Computed values

DFT-HSE06 run on O vacancy with 2 added H atoms near the amorphous Al2O3/amorphous InGaZnO4 interface, 0.7 Å from interface 2 on the amorphous InGaZnO4 side (remark: one site in one model; shallow levels aren't counted; the passivant doesn't stay bonded at the defect; its depth differs with its charge) finished: lowest-formation-energy charge state across the whole amorphous InGaZnO4 band gap = 4 e